The (100) surface of Nb5Fe (space group Cmmm) (6.8 Å film) was studied in MS-B86bl, where its workfunction equals 4.44 eV. A (100) film of BaCuSF (thickness ≈ 8 Å, Cl substituted for the outermost F) was studied in N12-SX, where its calculated band gap equals 2.64 eV. Within r²SCAN, a sheet of Ge2SeTe (under +0.75% of biaxial strain in its plane) (remark: doubtful) is found to have an IP of 4.29 eV. Within r2SCAN+D4, Sb on the Se site (site 2 of 5) in Ga₄Al₄Te₃Se₅ (space group P3m1) (1 out of 20) is found to have a calculated largest gap near EF of 0.937 eV and a calculated highest occupied to lowest unoccupied eigenvalue gap of 0.000 eV.